Relaxed structures from a DFT study of these cases:
- a Ga dangling bond (backed by three N) with added H near the interface of Si3N4 on GaN(1-100)
- a Ga dangling bond (backed by three N) near the interface of Si3N4 on GaN(1-100)

They can include metastable forms and reference structures, such as a clean host or a free molecule. Learned potentials proposed many of the starting structures, and made any amorphous part.

A periodic cell (Ga80H19N150Si50, charge -1), relaxed in r2SCAN:
299
Lattice="12.7344 0 0 0 10.3688 0 -0.7444 -0.0573 24.4299" pbc="T T T"
Ga 4.686 2.425 0.459
Ga 10.942 2.445 0.535
Ga 7.787 2.596 0.463
N 4.56 4.47 0.529
N 1.423 9.607 0.618
Ga 1.465 2.529 0.669
N 1.29 4.575 0.698
N 7.692 4.61 0.707
N 10.841 9.693 0.694
N 10.823 4.461 0.752
Ga 1.276 7.688 0.921
Ga 10.834 7.729 0.94
Ga 4.554 7.751 0.938
N 4.74 9.692 0.858
Ga 7.713 7.719 0.968
N 7.77 9.658 0.981
N 9.34 1.955 1.547
Ga 12.539 10.334 1.53
N 3.098 1.928 1.598
N 12.541 1.919 1.555
N 6.254 1.995 1.585
Ga 2.955 5.134 1.58
Ga 3.033 10.338 1.647
Ga 9.355 0.018 1.745
Ga 6.103 5.128 1.702
Ga 12.438 5.144 1.698
Ga 6.223 0.059 1.804
Ga 9.279 5.139 1.757
N 2.913 7.087 1.752
N 6.106 7.066 1.838
N 9.28 7.079 1.878
N 12.413 7.103 1.851
Ga 12.523 2.541 3.442
Ga 3.024 2.56 3.45
N 2.981 4.511 3.425
N 12.522 9.712 3.422
Ga 6.181 2.578 3.469
Ga 9.343 2.564 3.46
N 6.126 4.515 3.523
N 12.482 4.49 3.499
N 2.984 9.692 3.473
N 9.309 4.501 3.561
Ga 2.939 7.728 3.58
Ga 6.13 7.753 3.624
Ga 12.478 7.754 3.632
N 6.17 9.717 3.589
N 9.355 9.719 3.554
Ga 9.311 7.754 3.651
N 1.402 1.906 4.345
Ga 4.555 -0.01 4.448
N 4.592 1.939 4.416
N 7.763 1.936 4.418
N 10.939 1.934 4.399
Ga 1.372 5.122 4.386
Ga 1.378 10.334 4.38
Ga 10.962 10.356 4.43
Ga 7.765 -0.011 4.48
Ga 10.923 5.141 4.493
Ga 4.524 5.152 4.46
Ga 7.717 5.158 4.477
N 1.353 7.089 4.483
N 4.531 7.108 4.489
N 7.713 7.11 4.53
N 10.895 7.099 4.529
Ga 1.39 2.526 6.223
N 1.386 4.436 6.162
N 1.378 9.699 6.224
Ga 4.56 2.591 6.279
Ga 7.752 2.576 6.281
Ga 10.953 2.575 6.277
N 4.521 4.536 6.297
N 7.724 4.52 6.301
N 10.948 4.519 6.323
Ga 1.365 7.736 6.318
Ga 4.562 7.766 6.313
Ga 10.888 7.752 6.34
N 4.56 9.721 6.266
N 7.755 9.707 6.29
N 10.941 9.71 6.259
Ga 7.723 7.75 6.351
Ga 6.152 -0.005 7.171
N -0.194 1.895 7.19
N 2.976 1.912 7.189
N 6.157 1.948 7.215
N 9.35 1.93 7.2
Ga 9.334 5.138 7.231
Ga 6.119 5.157 7.229
N 6.135 7.112 7.247
N 9.301 7.093 7.249
N 12.47 7.141 7.199
N 2.994 7.159 7.201
Ga -0.195 10.318 7.19
Ga 2.956 10.333 7.18
Ga 9.356 10.347 7.179
Ga -0.1 5.161 7.263
Ga 2.858 5.181 7.271
H 1.374 5.767 8.109
Ga 2.999 2.552 9.045
Ga -0.232 7.719 9.04
Ga 2.947 7.748 9.043
N -0.183 9.679 9.032
N 2.967 9.707 9.017
N 6.158 9.716 8.978
N 9.345 9.672 8.986
Ga -0.202 2.5 9.06
Ga 9.348 2.55 9.058
Ga 6.166 2.59 9.074
N 12.452 4.409 9.082
N 3.063 4.462 9.107
N 6.162 4.531 9.069
N 9.281 4.495 9.072
Ga 9.29 7.717 9.079
Ga 6.131 7.761 9.076
Ga 1.38 5.151 9.848
Ga 4.574 0.017 9.878
Ga 7.759 -0.024 9.876
N 10.893 7.036 9.943
Ga 10.934 10.273 9.917
N 10.933 1.847 9.985
N 1.422 1.885 9.995
N 7.764 1.938 10.005
N 4.576 1.963 10.025
Ga 10.896 5.075 9.962
Ga 4.596 5.157 10.031
Ga 7.713 5.153 10.046
N 1.352 7.133 9.99
N 4.536 7.116 9.987
N 7.695 7.104 10.045
Ga 1.401 10.308 10.001
N 7.762 9.681 11.647
N 10.952 9.576 11.703
N 4.617 9.768 11.654
Ga 1.458 2.543 11.817
Ga 10.973 2.456 11.826
N 10.89 4.396 11.774
N 1.409 4.483 11.753
Ga 10.838 7.635 11.761
Ga 1.298 7.745 11.773
Ga 4.487 7.811 11.782
Ga 7.801 2.595 11.862
Ga 4.572 2.67 11.874
N 7.662 4.547 11.915
N 4.624 4.617 11.907
Ga 7.651 7.757 11.897
N 1.437 9.701 11.877
Ga 6.227 0.047 12.546
N -0.303 6.96 12.647
Ga 9.363 10.143 12.625
N 6.179 1.967 12.659
Ga -0.222 4.96 12.688
Ga 2.934 5.164 12.748
N 2.861 7.104 12.722
Ga 3.139 -0.029 12.771
N 9.383 1.732 12.801
N -0.093 1.858 12.751
Ga 9.333 4.96 12.797
N 9.271 6.943 12.778
Ga -0.224 10.254 12.757
N 6.003 7.372 12.946
N 3.038 1.935 12.981
Ga 6.124 5.298 13.049
H 6.172 2.144 13.665
H 11.975 9.909 14.149
Si 2.674 7.989 14.236
N 3.841 9.18 14.163
N 8.97 9.208 14.221
N -0.307 4.051 14.347
Si -0.298 7.419 14.308
N 9.292 3.885 14.383
N 3.162 4.358 14.418
Si 9.283 7.55 14.449
Si 5.454 8.562 14.361
N 6.372 9.978 14.378
Si 9.583 2.196 14.514
Si -0.103 2.39 14.453
Si 2.913 2.669 14.642
N 1.057 8.453 14.624
N 6.023 5.002 15.004
N 10.884 7.521 14.977
N 11.171 1.789 15.134
Si 7.876 10.049 15.191
N 1.403 2.151 15.396
N 0.287 6.29 15.435
H 11.179 0.864 15.548
Si 4.473 4.431 15.524
N 8.428 6.331 15.507
N 8.582 1.238 15.637
N 2.878 7.153 15.699
N 4.274 2.659 15.806
Si -0.358 4.824 15.848
N 5.577 7.582 15.762
Si 9.18 4.689 15.863
Si 6.765 6.314 16.038
H 10.937 7.302 15.965
Si 1.276 7.447 16.099
H 7.326 3.526 16.465
N 10.78 4.852 16.519
N 7.686 9.057 16.556
Si 4.196 7.121 16.696
H 6.712 8.808 16.694
N 2.231 0.113 16.898
N 8.25 3.571 16.897
N 4.262 5.377 16.992
Si 1.619 1.762 17.136
H 1.588 4.869 17.113
N 0.648 4.503 17.236
Si 8.651 1.893 17.302
Si 4.426 2.244 17.468
N 0.8 8.024 17.577
H 9.907 9.775 17.58
N 6.613 6.262 17.906
Si 1.041 9.726 17.853
N 12.047 9.953 17.942
N 4.788 0.602 18.028
Si 8.534 9.474 17.953
N 2.851 2.521 18.143
Si 10.866 5.348 18.125
N 3.847 8.104 18.087
Si 3.433 9.847 18.102
N 5.624 3.293 18.237
N 7.745 0.675 18.317
N 0.237 2.006 18.273
N 10.104 2.124 18.282
Si 5.371 5.095 18.253
N 10.907 7.043 18.305
Si 12.085 8.217 18.471
Si 11.502 1.053 18.708
Si 0.374 3.708 18.727
H 2.324 6.209 18.864
Si 6.213 0.279 19.031
N 9.336 5.14 18.98
N 8.466 8.084 18.969
N 11.581 4.231 19.246
N 2.09 9.854 19.241
Si 6.864 7.512 19.279
Si 9.966 3.527 19.415
Si 9.541 6.847 19.394
Si 3.418 7.004 19.416
N 6.047 9.009 19.413
N 4.753 5.85 19.711
Si 5.802 2.776 19.905
Si 2.763 2.889 19.863
N 1.574 4.175 19.917
H 7.515 4.358 19.891
N -0.146 8.366 20.082
H 5.332 8.934 20.133
N 11.041 0.453 20.361
N 6.018 1.179 20.511
N 4.319 3.267 20.505
Si 1.484 8.934 20.522
N 6.966 3.843 20.584
N 2.825 7.839 20.818
N 9.454 2.837 20.935
N 2.116 1.819 21.009
H 12.068 3.366 20.967
N 9.982 6.893 21.012
N 6.883 7.22 21.004
Si 4.774 4.8 21.118
H 10.692 6.185 21.222
Si 11.871 9.505 21.171
H 7.021 6.262 21.291
H 2.773 1.149 21.386
N -0.635 2.531 21.54
Si 1.744 4.985 21.469
Si 10.619 1.708 21.556
N 0.692 9.786 21.809
Si 8.027 3.239 21.881
N 3.345 5.205 21.886
Si 0.953 2.325 22.155
Si 5.888 1.015 22.3
N 1.156 6.398 22.358
Si 9.783 7.83 22.393
Si 6.935 8.267 22.443
H 11.553 3.902 22.482
Si 2.617 7.46 22.51
N 10.981 9.059 22.54
N 8.512 9.036 22.639
N 1.201 3.924 22.661
N 5.579 4.851 22.688
N 5.738 9.588 22.666
N 7.12 2.108 22.908
N 8.443 4.612 22.856
N 11.443 4.851 22.86
N 2.685 9.19 23.11
N 10.139 1.323 23.194
N 4.43 1.26 23.304
Si 0.321 5.204 23.434
Si 4.072 5.293 23.437
Si 9.832 10.024 23.391
Si 1.209 10.082 23.389
Si 6.989 5.336 23.532
Si 4.184 9.926 23.537
N 1.012 1.391 23.565
Si 9.946 5.161 23.585
N 9.89 6.825 23.738
N 3.744 6.928 23.681
N 6.892 7.034 23.65
H 0.012 6.798 24.101
H 6.97 9.862 24.427

A periodic cell (Ga80H19N150Si50, charge +1), relaxed in HSE06:
299
Lattice="12.7344 0 0 0 10.3688 0 -0.7444 -0.0573 24.4299" pbc="T T T"
Ga 4.688 2.421 0.439
Ga 7.783 2.595 0.438
Ga 10.938 2.439 0.511
N 4.561 4.469 0.528
Ga 1.469 2.53 0.646
N 1.429 9.609 0.616
N 1.295 4.577 0.697
N 7.692 4.608 0.699
N 10.845 9.692 0.688
N 10.829 4.457 0.75
Ga 1.279 7.687 0.9
Ga 10.837 7.727 0.922
Ga 4.555 7.751 0.924
N 4.736 9.69 0.853
Ga 7.713 7.711 0.956
N 7.766 9.65 0.975
N 12.543 1.924 1.546
N 9.335 1.95 1.532
Ga 12.542 10.338 1.499
N 3.099 1.932 1.588
N 6.255 1.992 1.576
Ga 2.957 5.138 1.565
Ga 3.034 10.339 1.623
Ga 9.352 0.011 1.72
Ga 6.104 5.128 1.679
Ga 9.278 5.14 1.729
Ga 12.442 5.147 1.68
Ga 6.221 0.056 1.785
N 2.913 7.086 1.75
N 6.103 7.064 1.838
N 12.416 7.102 1.848
N 9.285 7.077 1.873
Ga 3.039 2.568 3.419
Ga 6.182 2.573 3.445
Ga 9.325 2.565 3.414
Ga 12.522 2.55 3.41
N 2.971 4.521 3.44
N 12.527 9.719 3.414
N 6.129 4.512 3.509
N 9.309 4.504 3.547
N 12.493 4.502 3.514
N 2.983 9.698 3.466
N 9.351 9.714 3.545
Ga 2.947 7.735 3.556
Ga 6.13 7.755 3.613
Ga 9.304 7.752 3.634
Ga 12.479 7.763 3.611
N 6.167 9.719 3.584
N 1.407 1.928 4.33
Ga 1.382 10.35 4.346
N 4.591 1.937 4.41
N 7.763 1.94 4.41
N 10.93 1.924 4.354
Ga 1.372 5.149 4.391
Ga 4.539 5.16 4.425
Ga 10.913 5.153 4.45
Ga 4.555 10.352 4.435
Ga 10.959 10.35 4.388
Ga 7.762 -0.011 4.464
Ga 7.715 5.159 4.456
N 1.355 7.11 4.49
N 4.525 7.112 4.495
N 7.712 7.108 4.528
N 10.902 7.111 4.543
Ga 1.477 2.485 6.175
Ga 10.846 2.481 6.197
N 1.417 4.465 6.233
N 1.382 9.773 6.223
Ga 4.591 2.581 6.256
Ga 7.733 2.578 6.263
N 4.552 4.532 6.273
N 7.727 4.525 6.293
N 10.883 4.46 6.276
Ga 1.418 7.824 6.272
Ga 4.55 7.753 6.315
Ga 7.712 7.75 6.339
Ga 10.85 7.826 6.314
N 4.549 9.709 6.266
N 7.748 9.704 6.281
N 10.944 9.773 6.257
Ga -0.194 0.007 7.19
Ga 2.977 -0.017 7.189
Ga 6.149 -0.011 7.167
N 3.003 1.931 7.197
N 6.158 1.945 7.212
N 9.317 1.922 7.206
N -0.196 2.033 7.186
Ga -0.205 4.396 7.195
Ga 2.971 5.165 7.21
Ga 6.139 5.165 7.227
Ga 9.31 5.152 7.232
H 12.5 6.367 7.186
N 2.943 7.121 7.22
N 9.313 7.108 7.244
N 12.508 7.371 7.221
Ga 9.327 10.345 7.185
N 6.126 7.117 7.25
Ga 2.993 2.593 9.044
N 2.964 9.712 9.014
N 6.152 9.729 8.977
N 9.342 9.682 8.987
N -0.182 9.75 9.036
Ga 6.164 2.596 9.072
Ga 9.336 2.563 9.061
N -0.208 4.44 9.075
N 2.981 4.542 9.05
N 6.146 4.539 9.063
N 9.298 4.511 9.064
Ga 9.282 7.729 9.085
Ga -0.245 7.802 9.11
Ga 2.956 7.758 9.053
Ga 6.132 7.773 9.083
Ga -0.188 2.462 9.16
Ga 4.573 0.036 9.88
Ga 7.751 -0.015 9.883
N 1.344 7.104 9.948
N 10.899 7.058 9.94
Ga 10.913 10.294 9.933
N 1.446 1.904 10.019
N 7.761 1.95 10.002
N 10.924 1.873 9.997
N 4.557 1.996 10.012
Ga 1.387 5.142 9.973
Ga 10.904 5.102 9.961
Ga 4.581 5.179 10.024
N 4.532 7.131 9.986
N 7.696 7.109 10.041
Ga 1.421 10.323 10.018
Ga 7.706 5.159 10.054
N 7.76 9.686 11.643
N 4.616 9.782 11.647
N 10.947 9.581 11.699
N 10.902 4.406 11.757
N 1.407 4.474 11.787
Ga 10.829 7.64 11.782
Ga 1.299 7.733 11.773
Ga 4.488 7.826 11.794
Ga 1.47 2.53 11.868
Ga 10.966 2.464 11.862
Ga 7.798 2.597 11.873
Ga 4.569 2.673 11.885
N 7.66 4.548 11.909
N 4.611 4.619 11.884
Ga 7.653 7.765 11.907
N 1.435 9.689 11.865
Ga 6.227 0.046 12.554
N -0.301 6.961 12.638
Ga 9.358 10.145 12.635
N 6.174 1.967 12.655
Ga -0.234 4.964 12.721
N 2.859 7.1 12.706
N 9.379 1.736 12.799
N -0.095 1.852 12.758
Ga 9.329 4.96 12.801
Ga 2.949 5.168 12.773
N 9.269 6.941 12.771
Ga -0.227 10.246 12.761
Ga 3.144 10.334 12.78
N 6.004 7.37 12.936
N 3.038 1.929 12.989
Ga 6.121 5.303 13.053
H 6.166 2.142 13.66
N 3.849 9.16 14.138
H 11.962 9.874 14.148
Si 2.676 7.978 14.236
N 8.959 9.193 14.209
Si -0.295 7.42 14.308
N 9.302 3.881 14.375
N -0.31 4.044 14.355
N 3.174 4.346 14.417
Si 5.46 8.552 14.362
N 6.373 9.969 14.376
Si 9.58 2.191 14.523
Si -0.103 2.384 14.471
Si 9.277 7.539 14.454
N 1.063 8.446 14.613
Si 2.912 2.666 14.663
N 6.02 4.999 14.993
N 10.883 7.508 14.965
N 11.168 1.774 15.124
Si 7.879 10.039 15.193
N 1.401 2.149 15.401
N 0.292 6.286 15.425
Si 4.479 4.424 15.532
N 8.422 6.318 15.491
H 11.174 0.863 15.563
N 8.586 1.226 15.632
N 2.88 7.148 15.694
N 4.27 2.657 15.813
N 5.576 7.574 15.755
Si 9.179 4.681 15.862
Si -0.363 4.826 15.857
H 10.941 7.276 15.95
Si 6.76 6.307 16.039
Si 1.278 7.446 16.1
H 7.325 3.519 16.466
N 10.776 4.854 16.517
N 7.695 9.039 16.548
Si 4.199 7.116 16.698
H 6.721 8.792 16.685
N 2.221 0.112 16.905
N 8.254 3.555 16.882
N 4.267 5.374 16.989
Si 1.614 1.756 17.148
H 1.575 4.869 17.127
N 0.636 4.501 17.24
Si 8.649 1.879 17.301
Si 4.416 2.243 17.479
N 0.789 8.024 17.57
H 9.904 9.778 17.597
N 6.609 6.258 17.893
Si 1.032 9.723 17.863
N 12.038 9.947 17.946
N 4.775 0.605 18.035
Si 8.526 9.466 17.955
N 2.841 2.525 18.143
Si 10.863 5.339 18.128
N 3.842 8.102 18.08
Si 3.424 9.845 18.105
N 5.619 3.291 18.238
N 7.731 0.666 18.301
N 0.233 1.997 18.273
N 10.096 2.111 18.281
Si 5.374 5.091 18.252
N 10.903 7.033 18.309
Si 12.076 8.213 18.47
Si 11.497 1.047 18.711
Si 0.365 3.696 18.728
H 2.341 6.186 18.856
Si 6.203 0.277 19.026
N 9.332 5.13 18.974
N 8.455 8.073 18.964
N 11.571 4.215 19.243
N 2.086 9.846 19.242
Si 6.852 7.509 19.273
Si 9.958 3.517 19.409
Si 9.532 6.838 19.39
Si 3.421 6.999 19.41
N 6.036 9.007 19.402
N 4.772 5.859 19.708
Si 5.791 2.772 19.906
Si 2.754 2.89 19.861
N 1.564 4.171 19.919
H 7.503 4.352 19.894
N -0.151 8.367 20.078
H 5.34 8.933 20.138
N 11.047 0.46 20.364
N 6.015 1.178 20.509
N 4.309 3.273 20.502
Si 1.479 8.921 20.517
N 6.951 3.845 20.588
N 2.814 7.826 20.81
N 9.444 2.828 20.931
H 12.064 3.35 20.95
N 2.105 1.813 20.996
N 9.97 6.883 21.009
N 6.879 7.228 21.002
Si 4.781 4.803 21.109
H 10.682 6.18 21.216
Si 11.87 9.506 21.165
H 6.99 6.269 21.289
H 2.747 1.124 21.356
Si 1.75 4.976 21.466
Si 10.615 1.708 21.553
N -0.645 2.539 21.557
N 0.692 9.773 21.807
Si 8.019 3.233 21.874
N 3.351 5.225 21.874
Si 0.95 2.317 22.145
Si 5.885 1.01 22.294
N 1.159 6.381 22.365
Si 9.776 7.825 22.384
Si 6.934 8.266 22.438
H 11.564 3.903 22.469
Si 2.62 7.438 22.497
N 10.971 9.057 22.527
N 8.51 9.03 22.648
N 1.217 3.911 22.664
N 5.577 4.847 22.685
N 5.741 9.589 22.67
N 7.113 2.105 22.905
N 8.445 4.598 22.859
N 11.452 4.843 22.869
N 2.687 9.174 23.107
N 10.131 1.319 23.194
N 4.431 1.252 23.303
Si 0.33 5.188 23.423
Si 4.073 5.293 23.428
Si 9.828 10.018 23.377
Si 1.216 10.074 23.378
Si 6.992 5.333 23.519
Si 4.183 9.919 23.525
N 1.017 1.382 23.557
Si 9.949 5.156 23.575
N 6.891 7.029 23.644
N 9.886 6.818 23.731
N 3.742 6.922 23.681
H 0.002 6.823 24.076
H 6.959 9.845 24.419

A periodic cell (Ga80H19N150Si50, charge +1), relaxed in HSE06:
299
Lattice="12.7344 0 0 0 10.3688 0 -0.7444 -0.0573 24.4299" pbc="T T T"
Ga 4.689 2.426 0.448
Ga 7.788 2.599 0.448
Ga 10.942 2.446 0.522
N 4.563 4.474 0.533
N 1.431 9.616 0.625
Ga 1.471 2.535 0.656
N 1.297 4.585 0.703
N 7.696 4.613 0.705
N 10.849 9.697 0.695
N 10.832 4.465 0.758
Ga 1.282 7.693 0.906
Ga 10.842 7.734 0.927
Ga 4.558 7.756 0.928
N 4.737 9.695 0.859
Ga 7.718 7.717 0.962
N 7.772 9.655 0.983
N 9.342 1.958 1.546
Ga 12.545 10.347 1.509
N 3.098 1.939 1.601
N 12.546 1.932 1.559
N 6.258 1.997 1.582
Ga 2.959 5.142 1.572
Ga 3.035 10.348 1.631
Ga 9.357 0.019 1.73
Ga 6.107 5.133 1.683
Ga 9.282 5.143 1.737
Ga 12.445 5.154 1.692
Ga 6.224 0.061 1.79
N 2.916 7.091 1.755
N 6.107 7.069 1.841
N 9.29 7.082 1.882
N 12.418 7.112 1.86
Ga 3.032 2.571 3.44
Ga 9.338 2.568 3.438
Ga 12.525 2.556 3.429
N 2.975 4.526 3.447
N 12.53 9.737 3.428
Ga 6.185 2.579 3.451
N 6.132 4.519 3.513
N 12.495 4.511 3.523
N 2.981 9.708 3.475
N 9.31 4.51 3.555
Ga 2.95 7.744 3.558
Ga 6.133 7.761 3.614
Ga 9.309 7.761 3.639
Ga 12.484 7.786 3.616
N 6.171 9.723 3.588
N 9.359 9.723 3.555
Ga 1.386 0 4.365
Ga 4.558 -0.009 4.439
Ga 10.962 0.003 4.407
N 1.404 1.947 4.368
N 4.595 1.942 4.413
N 7.765 1.944 4.415
N 10.939 1.945 4.393
Ga 1.382 5.144 4.404
Ga 4.543 5.164 4.431
Ga 7.764 -0.003 4.469
Ga 10.908 5.144 4.464
Ga 7.716 5.163 4.462
N 1.357 7.115 4.501
N 4.528 7.119 4.499
N 7.717 7.116 4.534
N 10.912 7.117 4.567
H 12.43 6.785 6.112
Ga 1.404 2.552 6.23
N 1.39 9.738 6.231
Ga 4.582 2.581 6.26
Ga 7.746 2.58 6.268
Ga 10.927 2.55 6.255
N 1.392 4.51 6.263
N 4.558 4.532 6.275
N 7.727 4.527 6.296
N 10.916 4.508 6.309
Ga 1.501 7.818 6.285
Ga 4.568 7.763 6.319
Ga 7.695 7.761 6.343
Ga 10.752 7.842 6.336
N 4.55 9.718 6.271
N 7.753 9.714 6.287
N 10.94 9.744 6.268
N -0.207 7.049 7.102
Ga -0.189 -0.017 7.182
Ga 2.974 0.004 7.188
Ga 6.15 -0.001 7.171
Ga 9.33 0.004 7.189
N -0.193 1.933 7.191
N 2.984 1.948 7.191
N 9.342 1.944 7.202
N 6.16 1.951 7.214
Ga -0.201 4.993 7.242
Ga 9.309 5.139 7.236
Ga 2.979 5.153 7.213
Ga 6.141 5.163 7.231
N 2.984 7.112 7.237
N 6.128 7.118 7.258
N 9.276 7.1 7.267
Ga 2.988 2.586 9.044
N -0.185 9.667 9.003
N 2.964 9.714 9.01
N 6.152 9.729 8.978
N 9.34 9.685 8.984
Ga -0.188 2.511 9.073
Ga 6.164 2.597 9.074
Ga 9.343 2.557 9.063
N -0.207 4.469 9.069
N 2.986 4.536 9.057
N 6.147 4.54 9.067
N 9.293 4.505 9.072
Ga -0.254 7.743 9.09
Ga 9.264 7.735 9.097
Ga 2.969 7.762 9.059
Ga 6.131 7.774 9.09
Ga 4.572 0.038 9.881
Ga 7.75 -0.012 9.885
N 10.894 7.043 9.917
N 1.34 7.089 9.918
Ga 10.926 10.289 9.913
N 1.423 1.9 9.998
N 7.762 1.949 10.003
N 10.948 1.87 9.976
N 4.556 1.995 10.014
Ga 1.39 5.122 9.98
Ga 10.903 5.083 9.967
Ga 4.582 5.175 10.029
N 4.534 7.129 9.994
Ga 1.406 10.318 9.997
Ga 7.706 5.154 10.06
N 7.69 7.107 10.051
N 7.759 9.684 11.643
N 4.617 9.78 11.646
N 10.948 9.577 11.682
Ga 10.976 2.451 11.843
N 10.902 4.395 11.761
N 1.409 4.463 11.792
Ga 10.831 7.638 11.77
Ga 1.295 7.729 11.756
Ga 4.489 7.825 11.799
N 1.431 9.684 11.848
Ga 1.463 2.517 11.851
Ga 7.8 2.593 11.874
Ga 4.568 2.67 11.886
N 7.66 4.545 11.914
N 4.612 4.616 11.888
Ga 7.651 7.764 11.914
Ga 6.227 0.045 12.555
N -0.301 6.955 12.626
Ga 9.361 10.141 12.627
N 6.175 1.965 12.656
Ga -0.233 4.954 12.721
N 2.851 7.096 12.696
N 9.386 1.731 12.794
N -0.094 1.844 12.758
Ga 9.331 4.953 12.802
Ga 2.948 5.162 12.774
N 9.274 6.937 12.762
Ga -0.228 10.24 12.753
Ga 3.141 10.332 12.773
N 6.003 7.368 12.941
N 3.035 1.925 12.985
Ga 6.121 5.298 13.057
H 6.167 2.14 13.661
N 3.847 9.155 14.131
H 11.949 9.858 14.133
Si 2.672 7.975 14.229
N 8.959 9.189 14.203
Si -0.295 7.416 14.299
N 9.304 3.875 14.376
N -0.311 4.039 14.357
N 3.174 4.344 14.419
Si 9.278 7.535 14.448
Si 5.459 8.55 14.363
N 6.373 9.966 14.377
Si 9.586 2.185 14.519
Si -0.101 2.38 14.47
N 1.06 8.446 14.606
Si 2.912 2.663 14.662
N 6.019 4.997 14.998
N 10.884 7.502 14.958
N 11.172 1.768 15.124
Si 7.881 10.036 15.191
N 1.402 2.146 15.402
N 0.293 6.285 15.418
Si 4.477 4.423 15.535
N 8.421 6.314 15.485
H 11.177 0.857 15.564
N 8.59 1.222 15.63
N 2.877 7.149 15.692
N 4.268 2.656 15.816
N 5.575 7.574 15.757
Si 9.179 4.677 15.862
Si -0.363 4.825 15.857
H 10.943 7.272 15.942
Si 6.76 6.307 16.04
Si 1.275 7.447 16.096
H 7.324 3.518 16.469
N 10.775 4.856 16.517
N 7.7 9.035 16.547
Si 4.195 7.117 16.698
H 6.725 8.789 16.683
N 2.222 0.112 16.907
N 8.255 3.553 16.883
N 4.264 5.375 16.991
H 1.575 4.87 17.126
Si 1.615 1.757 17.15
N 0.636 4.505 17.241
Si 8.65 1.877 17.3
Si 4.416 2.244 17.482
N 0.787 8.025 17.568
H 9.905 9.776 17.599
N 6.61 6.259 17.894
Si 1.033 9.723 17.864
N 12.039 9.949 17.949
N 4.775 0.606 18.039
Si 8.527 9.465 17.955
N 2.841 2.527 18.146
Si 10.862 5.341 18.13
N 3.84 8.102 18.081
Si 3.425 9.846 18.107
N 5.619 3.293 18.241
N 7.731 0.664 18.3
N 0.234 2 18.276
N 10.096 2.111 18.283
Si 5.373 5.093 18.254
N 10.903 7.035 18.314
Si 12.076 8.215 18.474
Si 11.498 1.049 18.714
Si 0.366 3.7 18.73
H 2.34 6.188 18.864
Si 6.204 0.279 19.029
N 9.332 5.131 18.977
N 8.454 8.074 18.966
N 11.571 4.216 19.244
N 2.086 9.846 19.244
Si 6.85 7.51 19.278
Si 9.957 3.518 19.412
Si 9.532 6.839 19.394
Si 3.422 7.002 19.414
N 6.035 9.008 19.406
N 4.774 5.863 19.711
Si 5.792 2.775 19.909
Si 2.755 2.892 19.866
N 1.564 4.174 19.923
H 7.504 4.356 19.899
N -0.149 8.37 20.082
H 5.337 8.935 20.14
N 11.049 0.464 20.369
N 6.017 1.181 20.513
N 4.31 3.276 20.504
Si 1.48 8.925 20.522
N 6.952 3.848 20.593
N 2.817 7.83 20.815
N 9.445 2.831 20.934
N 2.107 1.817 21.003
H 12.067 3.352 20.953
N 9.97 6.887 21.014
N 6.88 7.232 21.008
Si 4.784 4.806 21.113
H 10.682 6.184 21.221
Si 11.872 9.511 21.169
H 6.99 6.274 21.297
H 2.752 1.131 21.365
Si 1.752 4.98 21.471
Si 10.617 1.712 21.559
N -0.643 2.543 21.563
N 0.694 9.776 21.813
Si 8.021 3.237 21.879
N 3.353 5.228 21.878
Si 0.952 2.321 22.152
Si 5.888 1.015 22.3
N 1.161 6.385 22.371
Si 9.777 7.83 22.389
Si 6.936 8.271 22.444
H 11.566 3.908 22.473
Si 2.622 7.443 22.502
N 10.973 9.062 22.532
N 1.219 3.915 22.669
N 5.58 4.852 22.69
N 8.512 9.035 22.655
N 5.743 9.594 22.677
N 7.116 2.109 22.912
N 8.448 4.603 22.864
N 11.454 4.848 22.874
N 2.688 9.179 23.113
N 10.134 1.325 23.201
N 4.432 1.257 23.309
Si 0.332 5.191 23.43
Si 4.075 5.297 23.433
Si 9.831 10.024 23.384
Si 1.217 10.079 23.384
Si 6.995 5.337 23.525
Si 4.184 9.924 23.532
N 1.019 1.387 23.565
Si 9.952 5.161 23.582
N 6.894 7.033 23.65
N 9.889 6.823 23.737
N 3.744 6.926 23.685
H 0.003 6.834 24.082
H 6.967 9.85 24.427
